Simulation summary

r²SCAN-D4//ωB97X-D3(BJ) gives the gas-phase reaction HfCpCl3 + Si(OH)(OSiH3)3 → Hf(OSi(OSiH3)3)Cl3 + CpH (second reactant: a molecular model of a lone silanol; surface modeled: silica) (remark: not checked against measurements; another of the model's groups binds in the highest saddle, which may lie too low) an activation enthalpy ΔH‡ at 298 K for the singlet pathway from isolated reactants of 32.1 kJ/mol.
HISS predicts that a N-on-O substitution next to an O vacancy defect in InGaZnO$_4$ (P2/m, no. 10) (cation-ordered, O sites with 2 Ga + 2 Zn (mean 2.03 Å) and 3 In + 1 Zn (mean 2.12 Å) neighbours, moment 1 μB in charge state +2 and 0 μB in charge state +1, metastable configuration at charge +1) (remark: the pair isn't bound at some charges; this method missed its lab check) has an E(+2/+1) - E$_{VBM}$ of 2.17 eV and an E$_{CBM}$ - E(+2/+1) of 1.87 eV.
rev-vdW-DF2 predicts that the reaction RhCp(CO)2* → Rh(cyclo[CCHCHCHCH])(CO)2* + H* on Rh(111) precovered with 1.9 (Cp) per nm² (lateral cell area: 1.57 nm²) (remark: this method missed its lab check on clean surfaces' barriers) has an E$_a$ from the adsorbed reactant of 0.70 eV, an apparent activation barrier, referenced to the gas-phase reactant of -2.46 eV and a ΔE$_a$,app (covered − clean), with gas-phase reference states of 0.18 eV.
HISS gives a N-on-O substitution next to H at an interstitial site in monoclinic HfO$_2$ (P2$_1$/c, no. 14) (at the O site with 3 Hf neighbors (average distance 2.08 Å), spin moment 0 μB in the +2 charge state and 1 μB in the +1 charge state) (remark: a lower electronic state was found; one charge is never the lowest (negative U); the host also self-traps holes; such values missed their lab check) a vertical excitation energy from the VBM to the defect level, initial charge state +2 of 6.41 eV.